Calculated properties

LuO<sub>4</sub>Sb (C2/c); r2SCAN meta-GGA; B<sub>0</sub>: 167 GPa
CuF<sub>14</sub>Na<sub>2</sub>V<sub>2</sub> (C2); HSE06+D3; formation energy per atom: -2.66 eV atom⁻¹